First-principles data

When the reactant complex of the gas-phase ligand exchange NbH3Cp2 + AlCl3 → NbH2Cp2Cl + AlHCl2 (singlet) is calculated with ωB97X-D3(BJ), the Nb-H distance (bond that the reaction breaks) is 1.80 Å, the Nb-H Mayer bond order (bond that the reaction breaks) is 0.58, the Al-Cl distance (bond that the reaction breaks) is 2.13 Å, the Al-Cl Mayer bond order (bond that the reaction breaks) is 1.06, the Nb-Cl distance (bond that the reaction forms) is 3.87 Å and the Nb-Cl Mayer bond order (bond that the reaction forms) is 0.03.